Calculated properties

Sr3SnCl8 [I4/mmm] by r2SCAN+rVV10 -> compression modulus 41 GPa
Ca2InSbO6 [R3] by r2SCAN -> compression modulus 148 GPa